Simulation summary

D022 TaAl3 (space group I4/mmm), neutral Al vacancy (site 1 of 2), 36-atom cell by DFT-PBE → density of electronic states g(E) within roughly 0.4 eV on either side of the Fermi level 0.283 states/eV per atom